F dopant at the O site of amorphous In-Ga-O with cation ratio In:Ga = 1:2, at an O site originally bonded to Ga at 1.82 Å, In at 2.10 Å, In at 2.21 Å / HISS (remark: a learned potential made the glass; not checked against measurements; one site in one model) / Fermi level, counted upwards from the conduction band minimum, at which the ion takes two electrons and parts into a neutral O vacancy and a distant ion (charge +1) 0.12 eV